DFT results

compound	case	theory	remark	quadrupole coupling C_Q of ¹⁷O [MHz]
am-InGaZnO4	O atom (bonded to 3 Ga; 2.89 Å from the defect) at an O vacancy holding one H (charge +1; as H on metal; the missing O was bonded to 1 In, 1 Ga and 1 Zn; nearest metals Ga at 1.8 Å, Zn at 2.1 Å, In at 2.4 Å, Zn at 3.0 Å and Ga at 3.5 Å)	HSE06 on r²SCAN geometries	such values missed their lab check; a learned potential made the glass; includes a lasting rearrangement of the glass	6.26